Calculated properties

InCa in I4/mmm by r2SCAN => calculated density 4.57 g/cm3, decomposition energy (negative if stable) -46 meV/atom, energy of cohesion 2.83 eV/atom, density of states at the Fermi level 0.40 per eV per atom
Pt2Rh in Cmcm by r2SCAN+rVV10 => ΔEf -0.02 eV/atom
TiGeAs in P4/nmm by r2SCAN => V/N 16.6 Å^3/atom
(132)-oriented β-lutetium disilicate surface by r2SCAN => surface energy σ 1.36 J m-2
In5Mg3TlTe12 in I-4 by r2SCAN+rVV10 => calculated density 5.34 g/cm3, decomposition energy (negative if stable) 32 meV/atom, energy of cohesion 3.00 eV/atom
TiHf2KN4 in R-3m by r2SCAN => compression modulus 166 GPa
calcium thiosilicate in P2_1/m by r2SCAN => calculated density 2.52 g/cm3, decomposition energy (negative if stable) 49 meV/atom, energy of cohesion 4.67 eV/atom
InSb3O14P2 in R-3m by DD-RSH-CAM with spin-orbit coupling => theoretical band-gap energy 6.33 eV
(113)-oriented Hg3AgPd4 surface in P4/mmm by r2SCAN => surface energy σ 1.10 J m-2
La4O4TeSe in P-3m1, As_{Se} by the study of a defect in DD-RSH-CAM (on r2SCAN's structures) => DD-RSH-CAM acceptor transition level of the defect relative to the valence band maximum 0.29 eV, depth of the deepest CTL from the closest band edge (DD-RSH-CAM functional) 0.29 eV
SnTa3CsSb4 in P6/mmm by r2SCAN+rVV10 => net spin moment 0.00 Bohr magnetons per atom
Cd4SeS3 in R-3m by r2SCAN => G 37 GPa, Young's modulus 97 GPa
(10-13)-oriented TlZr4C2 surface in P6_3/mmc by r2SCAN => surface energy σ 2.00 J m-2
Nb4O9(O2) in P1 by r2SCAN => calculated density 5.30 g/cm3, energy of cohesion 6.39 eV/atom
MnGe2O6 in P42/mnm by r2SCAN => G 144 GPa, Young's modulus 364 GPa
AlWO6H3 in P6_3 by HSE06 => theoretical minimum direct band gap 5.38 eV
double perovskite tricalcium tellurate by HSE06 => theoretical minimum direct band gap 5.82 eV, calculated density 4.40 g/cm3, decomposition energy (negative if stable) 16 meV/atom
TaK3O4 in Pnma by r2SCAN => compression modulus 35 GPa
In2GeTeSe in P3m1 by r2SCAN+rVV10 => net spin moment 0.00 Bohr magnetons per atom
HgIn2S4 in Fd-3m, (210) surface by r2SCAN => surface energy σ 0.49 J m-2
Zn2TeS in I-42d by r2SCAN+rVV10 => calculated density 5.16 g/cm3, decomposition energy (negative if stable) 37 meV/atom, energy of cohesion 2.95 eV/atom
(10-17)-oriented InAuZn2S4 surface in R-3m by r2SCAN => surface energy σ 0.55 J m-2
GaHf5Ge3 in P6_3/mcm by r2SCAN => net spin moment 0.00 Bohr magnetons per atom
Co15Zn8LuS32 in R3m by r2SCAN => theoretical band-gap energy 0.78 eV
W4Fe2K3Cs9O24 in P-3m1 by r2SCAN+U => net spin moment 0.00 Bohr magnetons per atom
(001)-oriented Pt6NiCoMn8 surface in Cmmm by r2SCAN => surface energy σ 2.00 J m-2
Pd17La2Sr5 in P-3m1, V_{Pd}⁰ by r2SCAN => total magnetic moment difference (cell with one vacancy minus perfect cell) 0.00 μ_B
Ga4AsP3 in P-43m, (100) surface by r2SCAN+rVV10 => surface energy σ 1.30 J m-2
Sc6Rb2S9 in P-31m by r2SCAN => calculated density 3.08 g/cm3, decomposition energy (negative if stable) 12 meV/atom, energy of cohesion 5.18 eV/atom, density of states at the Fermi level 0.30 per eV per atom
Nb6Zr3NaN6S6 in P-31m by PBEsol => G 45 GPa, Young's modulus 114 GPa
ThHf5N8 in P4332 by r2SCAN => net spin moment 0.00 Bohr magnetons per atom
Al2MoTi in P4/mmm by r2SCAN => ΔEf -0.35 eV/atom